Simulation summary

formula; symmetry; system; experimental value; functional; remark; result
Sr4ZnCdAs4; Cm; -; -; DFT-PBEsol; -; lowest optical phonon at the zone centre (negative if imaginary) 70.97 cm⁻¹
GdGa3O6; R3; +2.4% strain applied along the [0001] axis; -; RS-DDH; -; calculated band gap 4.80 eV
Al4NAs3; Amm2; +2% (010) biaxial strain; -; hybrid DFT (HSE06); -; lowest optical phonon at the zone centre (negative if imaginary) -129.6 cm⁻¹
CdS; R3m; -; CdS (wurtzite, zincblende): density 4.82 g/cm³ (300 K); DFT (r2SCAN); -; "density 4.723 g/cm³; mean distance to the nearest neighbour 2.545 Å; lattice constant a 4.163 Å; lattice constant c 50.78 Å; mean distance from the Cd site to its 4 nearest neighbours 2.546 Å"
MgCd2ZnSe4; Pm; under 2 GPa; -; DFT (r2SCAN); -; "lattice constant a 6.841 Å; lattice constant b 4.159 Å; lattice constant c 7.233 Å; density 5.086 g/cm³; mean distance to the nearest neighbour 2.511 Å; shortest distance from Mg to its first shell of neighbours 2.536 Å"
ZnAlPS; R3m; +2% (10-10) biaxial strain; -; PET-MAD-S 1.6 (machine-learned potential); -; volume 20.6 Å³ per atom
AuGaSiSe4; I-4; -; -; DFT-PBEsol; -; "hole mass (harmonic mean over directions) 0.268 m_e; shear modulus (Hill average) 19.41 GPa; Young's modulus (Hill average) 50.08 GPa; elastic constant C11 58.33 GPa; elastic constant C12 22.30 GPa"
C3GeSi6; R3m; -; -; HISS; -; calculated band gap 0.00 eV
Al4AsSb3; P3m1; -; -; DFT-PBEsol; doubtful: the gap is so narrow that the bands may be inverted; electron effective mass 0.10 electron masses
Nb4B2SnTe; P-6m2; -1.2% uniaxial strain along [11-20]; -; DFT (r2SCAN); -; "lattice constant a 3.415 Å; lattice constant c 13.22 Å; density 8.008 g/cm³; mean distance to the nearest neighbour 2.434 Å; shortest distance from B to its first shell of neighbours 2.272 Å; longest distance from B to its first shell of neighbours 2.293 Å"
Be2Zn3STe4; R3m; -; -; hybrid DFT (HSE06); doubtful: it includes the strain energy of another functional's geometry; formation energy -0.56 eV per atom
Ca3MgPAsI2; Pm; -; -; PET-MAD-S 1.6+D3(BJ) (machine-learned potential); -; "shear modulus (Hill average) 20.69 GPa; Young's modulus (Hill average) 51.39 GPa; highest zone-centre vibration of the computed cell 311.3 cm⁻¹; energy of mixing from Ca4PAsI2 and Mg4PAsI2 in the P2/m structure -23.08 meV/atom; Poisson's ratio (Hill average) 0.242; longitudinal speed of sound in a polycrystal 4.082 km/s"
CoAlSi; F-43m; -; -; DFT-PBEsol; without LO-TO splitting; highest zone-center phonon 334 cm⁻¹
Co2Al2Ge; P-3m1; -; -; hybrid DFT (HSE06); -; formation energy -0.20 eV per atom
Ba2MgO3; Immm; -; -; DFT (r2SCAN); -; formation energy -2.58 eV per atom
MgSn3; I4/mmm; -; -; MACE-MPA-0 (machine-learned potential); -; volume 26.0 Å³ per atom